When tetragonal Co4Ni4N (space group I4/mmm, #139) (1 + 1 superlattice) is calculated with DFT-PBEsol, the crystal density is 8.991 g/cm³, the average nearest-neighbor distance is 1.988 Å, the cell length a is 4.987 Å, the lattice parameter c is 7.196 Å, the mean shortest distance from Co to any other atom is 1.834 Å and the mean shortest distance from Ni to any other atom is 2.180 Å.